Computed values

Formula & Space group & Functional & Enthalpy of formation [eV atom⁻¹] \\
\hline
FeAu$_8$ & I4/mmm, no. 139 & r2SCAN & 0.04 \\
Ca2Au6Si3 & P-62m & r2SCAN & -0.52 \\